Compound  System  Functional  Remark  Fermi-contact hyperfine coupling a for silicon-29 [MHz]  Anisotropic ²⁹Si hyperfine constant b (A∥ = a + 2b) [MHz]
elemental silicon  C interstitial complexed with the H interstitial, charge 0, spin 1/2, about C1 symmetry, nucleus: Si with 4 Si at 2.37 to 2.44 Å, 3.34 Å from the atom with the most spin  PBEsol on HSE06 geometries  the isotropic part lacks core polarization  -52.2  1.17